rhombohedral KSn2P3O12 in R-3c; r²SCAN; electrons per atom (filled shells, K 3p) 6.0; band centre from the valence band top (filled shells, K 3p) -10.82 eV; electrons per atom (filled shells, Sn 5s) 0.6; band centre from the valence band top (filled shells, Sn 5s) -8.55 eV; electrons per atom (filled shells, Sn 5p) 0.9; band centre from the valence band top (filled shells, Sn 5p) -5.87 eV
BaIrSnGe in P4/nmm; r²SCAN; electrons per atom (filled shells, Sn 5p) 2.9; band centre from the Fermi level (filled shells, Sn 5p) -2.31 eV; electrons per atom (filled shells, Ge 4s) 1.6; band centre from the Fermi level (filled shells, Ge 4s) -8.94 eV; electrons per atom (filled shells, Ge 4p) 3.1; band centre from the Fermi level (filled shells, Ge 4p) -3.42 eV
triclinic C30H22N4O8 in P-1; r2SCAN+rVV10; electrons per atom (filled shells, N 2p) 3.5; band centre from the valence band top (filled shells, N 2p) -5.27 eV
C12N2Br2F8 in P21/c; r2SCAN+rVV10; electrons per atom (filled shells, C 2p) 2.3; band centre from the valence band top (filled shells, C 2p) -5.95 eV; electrons per atom (filled shells, N 2p) 3.2; band centre from the valence band top (filled shells, N 2p) -4.19 eV; electrons per atom (filled shells, Br 4p) 4.9; band centre from the valence band top (filled shells, Br 4p) -2.75 eV